Compound; Symmetry; System; Theory; Surface energy σ [J/m^2]
HfPdNiAl(11-20) surface; P63mc; thickness t = 10.4 Å; PBEsol; 2.1